We ran optB88-vdW//rev-vdW-DF2 on bond scission in adsorbed CCHCHCHCHC to give 2 CHCHC* on Ru(10-15) (remark: the same calculation in rev-vdW-DF2 missed its lab check) and found that its reaction barrier measured from the adsorbed reactant is 0.74 eV.
We ran r2SCAN+rVV10//rev-vdW-DF2 on the dissociation of adsorbed HCO into adsorbed CO and H on Mo(110) (remark: the same calculation in rev-vdW-DF2 missed its lab check) and found that its reaction barrier measured from the adsorbed reactant is 0.69 eV.